Calculated properties

When ZnO:In (P6_3mc, N_In = 8.8×10²⁰ cm⁻³, substitutional on 2.08% of the Zn sublattice) (neutral dopants in a periodic supercell, undoped r2SCAN lattice parameters, without SOC) is calculated with LAK on r2SCAN geometries (remark: the same calculation in HSE06 missed its lab check), the calculated change in the gap between the host-like VBM and CBM on doping is -0.092 eV.
When gaseous RuCl4 is calculated with PW6B95-D3(BJ)//ωB97X-D3(BJ) (remark: a ground state's spin is unsure), the energy of the quintet relative to the singlet is 20.9 kJ/mol and the ΔE$_{ST}$ (triplet minus singlet) is 28.4 kJ mol⁻¹.